Q: What does DFT (PBEsol) give for a sheet of NbMoS4?
A: The mean density of states in a window of roughly ±0.2 eV centred on EF is 0.484 states/eV per atom.

Task: estimate the GW (G₀W₀@PBE) result for InAlGa2O6 (R3, No. 146).
Answer: theoretical lowest direct band-gap energy E_dir 4.706 eV

Q: What does r2SCAN meta-GGA give for ZnGeAs2 (R3m, No. 160) (under +1.8% shear between [1-100] and [0001])?
A: The mean nearest-neighbour (NN) spacing is 2.421 Å, the minimum first-shell distance around Zn is 2.386 Å and the maximum distance from Zn to its first-shell neighbors is 2.537 Å.

Q: What does DFT (PBE) give for GeSi5N8 (Pm) (+3% uniaxial strain along [010], other dimensions held)?
A: The mean nearest-neighbour (NN) spacing is 1.760 Å, the minimum first-shell distance around Si is 1.733 Å and the maximum distance from Si to its first-shell neighbors is 1.797 Å.

Task: estimate the PET-OMat-S (machine-learned potential) result for rock-salt BeSe.
Answer: bulk elastic modulus 67 GPa
Measurements on BeSe (zincblende, F-43m) find a bulk modulus of 92 GPa.

Task: estimate the HSE06 hybrid DFT result for Y2NClI2 (P-4m2).
Answer: theoretical energy band gap 1.4 eV

Q: What does DFT-LDA give for HfTa4C5 (R-3m, No. 166)?
A: The mean density of states in a window of roughly ±0.2 eV centred on EF is 0.272 states/eV per atom.

Q: What does BLYP give for HfPd (Pm-3m, No. 221)?
A: The mean density of states in a window of roughly ±0.2 eV centred on EF is 0.939 states/eV per atom and the average vF is 5.391 10⁵ m/s.